We ran PET-OMat-S (machine-learned potential) on Ir$_{3}$Mg (space group Imm2) (at a pressure of 6 GPa) and found that its softest optical mode frequency at q = 0 (negative if unstable) is 126.7 cm⁻¹.

When H$_{5}$NCl$_{2}$ (space group Imm2) is calculated with rVV10, the softest optical mode frequency at q = 0 (negative if unstable) is 89.51 cm⁻¹.

We ran PBEsol on rutile SnO2 (space group P42/mnm) (-2% uniaxial strain along [001]) and found that its softest optical mode frequency at q = 0 (negative if unstable) is 96.89 cm⁻¹.

We ran r²SCAN on AlCdSiN$_{3}$ (space group P2$_{1}$) (+3% equibiaxial strain in (100), other strain components zero) and found that its softest optical mode frequency at q = 0 (negative if unstable) is 106.0 cm⁻¹.